Calculated properties

Task: estimate the HSE06 result for an N dangling bond (backed by three Ga) with Se in place of the N near the interface of SiO2 on the polar faces of GaN (1.1 Å into the GaN from interface 2, the N face, (000-1), of GaN against SiO2) (remark: one site in one model; its depth differs with its charge; this method missed its lab check).
Answer: thermodynamic charge-state transition energy (+2/+1) from the valence band top of GaN 0.15 eV

Task: estimate the r²SCAN result for an N vacancy with added H near the interface of Si3N4 on the polar faces of GaN (3.9 Å into the GaN from interface 1, the Ga face, (0001), of GaN against Si3N4) (remark: one site in one model; a metastable level in HSE06; the passivant doesn't stay bonded at the defect; the same calculation in HSE06 missed its lab check).
Answer: thermodynamic charge-state transition energy (+2/+1) from the valence band top of GaN 1.71 eV